Calculations on MoNi$_3$Cu$_4$ intermetallic in #115 with GGA-PBEsol yield a magnetic moment per atom of 0.00 μ_B/atom.

Calculations on Cr$_4$Ga intermetallic in #87 with DFT-LDA yield a formation energy of -0.03 eV atom⁻¹.

With PET-OMAD-S (machine-learned potential), we obtain for ordered Hf$_{0.5}$Zr$_{0.5}$Si$_{0.5}$Ge$_{0.5}$Se$_4$ in #3 ((2+2) SL) a mean atomic volume of 21.9 Å3/atom.

With r2SCAN-L, we obtain for ordered K$_{0.5}$Na$_{0.5}$YbSe$_2$ in #187 ((1+1) SL) a harmonic average of the effective mass of holes over crystal directions of 0.530 mₑ.

Calculations on SrNa$_2$SeS in #156 ((1+1) SL) with r²SCAN yield a formation energy of -1.71 eV atom⁻¹.

With PET-OMat-S (machine-learned potential), we obtain for Nb$_4$MoCo$_3$ intermetallic in #123 a bulk modulus B of 172 GPa.

Calculations on Ba2Mg4CoPt in C2/m (2 + 2 superlattice) with GGA-PBEsol yield a calculated band-gap energy of 0.00 eV.

With SG4, we obtain for the hafnium tungsten silicide HfWSi in #62 a R at 589 nm of 51.99 %, an index of refraction at 589 nm of 3.883, an absorption index k at 589 nm of 2.917, an index of refraction at 193 nm of 2.000 and an absorption index k at 193 nm of 2.263.

With HSE06+D3(BJ), we obtain for a sheet of Ta2CSeTe (two layers, parallel, Te over C) (remark: doubtful) a work function of 5.03 eV.

With EV93, we obtain for an atomically thin sheet of cobalt selenide CoSe (bilayer, one layer rotated by 180°, Se directly above Se) a work function of 3.93 eV.

With HSE, we obtain for Co$_2$CaSiGe in #107 a calculated band-gap energy of 0.00 eV.

Calculations on the cesium potassium ruthenium iodide CsKRuI$_6$ in #216 ((1+1) SL) with WC yield an electronic DOS in a window of about ±0.4 eV centered on the Fermi energy of 0.835 states/eV per atom, a spin polarization ratio near the Fermi energy of -39.56 % and a maximum local spin moment of 1.157 Bohr magnetons.

With vdW-DF3-opt2, we obtain for zinc blende HgSe a longitudinal wave velocity of the polycrystalline aggregate of 2.845 km s⁻¹, a S-wave velocity of the polycrystalline material of 1.240 km s⁻¹ and a Debye temperature Θ$_D$ from the average sound velocity of 134.4 K. Experimentally, HgSe (F-43m) has a Debye temperature of 151 K (zincblende, from elastic constants, low-temperature limit).

With OFR2, we obtain for ordered VCuAl$_{0.5}$In$_{0.5}$ in #129 ((2+2) SL) (remark: doubtful: it includes the strain energy of another functional's geometry) a formation energy of -0.08 eV atom⁻¹.

Calculations on an atomically thin sheet of GeP (bilayer, 180° twist, P on top of Ge) with HLE17 yield an EA of 5.51 eV.

Calculations on V$_5$Cr intermetallic in #65 with r²SCAN yield a lattice parameter b of 12.82 Å, a unit-cell parameter c of 2.961 Å, a mass per unit volume of 6.572 g/cm3, a ⟨d$_{NN}$⟩ of 2.524 Å and an average nearest-neighbor distance around V (CN = 8) of 2.570 Å.

With GGA-PBEsol, we obtain for TiNbC in P3m1 (1 + 1 superlattice) a formation energy of -0.60 eV atom⁻¹.

Calculations on the cesium gold telluride CsAuTe in #63 with r²SCAN yield a CBM effective mass of 0.46 mₑ.

Calculations on Pd4CoNi in P4/nmm with EAM (force field) yield a bulk modulus B of 183 GPa.

Calculations on Nb2Ru3Ge2 in R3m with TM (remark: doubtful: it includes the strain energy of another functional's geometry) yield a formation energy of -0.45 eV atom⁻¹.

Calculations on the potassium europium oxide KEuO$_2$ in #166 with r²SCAN yield a formation energy of -2.63 eV atom⁻¹.

With optB88-vdW, we obtain for TiMnCoGa intermetallic in #216 a magnetic moment per atom of 0.23 μ_B/atom.

With r2SCAN+rVV10, we obtain for an atomically thin sheet of lead zinc selenide PbZnSe$_2$ (remark: doubtful) an EA of 2.47 eV.

Calculations on Y$_4$GePTe$_2$ in #65 with PET-MAD-S 1.6 (machine-learned potential) yield a mean atomic volume of 26.8 Å3/atom.

Calculations on La$_2$CoNi intermetallic in #187 ((2+2) SL) with GGA-PBEsol yield a mean atomic volume of 21.6 Å3/atom.

Calculations on CuPtCo2O4 in P2/c (2 + 2 superlattice) with GGA-PBEsol yield an electronic DOS in a window of about ±0.4 eV centered on the Fermi energy of 0.553 states/eV per atom.

With SevenNet-0 (machine-learned potential), we obtain for CaIrPtGe2 in P4/nmm a Hill shear modulus of 18.75 GPa, a Hill-averaged Young's modulus of 53.38 GPa, an elastic constant C$_{11}$ of 124.8 GPa, an elastic constant C$_{12}$ of 101.3 GPa, an elastic constant C$_{13}$ of 112.0 GPa and an elastic constant C$_{33}$ of 177.7 GPa.

With r²SCAN, we obtain for Pt2Pd2Ni2AlGa in Pmmm (2 + 2 superlattice) a magnetic moment per atom of 0.21 μ_B/atom.

Calculations on ordered Mg$_{0.5}$Zn$_{0.5}$O in #123 ((1+1) SL) with PET-OMat-S (machine-learned potential) yield a Hill shear modulus of 86.56 GPa, a Hill-averaged Young's modulus of 218.4 GPa, a Hill-averaged Poisson ratio of 0.262, a longitudinal wave velocity of the polycrystalline aggregate of 7.265 km s⁻¹, a S-wave velocity of the polycrystalline material of 4.128 km s⁻¹ and a Debye temperature Θ$_D$ from the average sound velocity of 635.3 K.

Calculations on Fe3CoAl2In2 in P4mm (2 + 2 superlattice) with SevenNet-l3i5 (machine-learned potential) yield a bulk modulus B of 155 GPa.

Calculations on CuLiLa$_2$Sr$_2$S$_2$Te$_4$ in #12 ((2+2) SL) with HSE (remark: doubtful: differences from other cells or methods may come from unequal k-meshes, smearings or other settings) yield a calculated band-gap energy of 1.54 eV.

With rev-vdW-DF2, we obtain for WMoAs2Br2 in P3m1 a mean atomic volume of 20.5 Å3/atom.